Simulation summary

DFT-r2SCAN run on trigonal Cu2Mg3Rh in P-3m1 finished: N(E) within ~0.2 eV of E_F = 0.373 states/eV per atom, unscreened plasma energy averaged over polarisation directions = 6.813 eV, unscreened plasma energy in the basal plane = 6.750 eV, ω_p ∥ c = 6.939 eV, orientationally averaged ρλ figure of merit = 9.122 10⁻¹⁶ Ω m², ρ_0λ within the basal plane = 9.249 10⁻¹⁶ Ω m²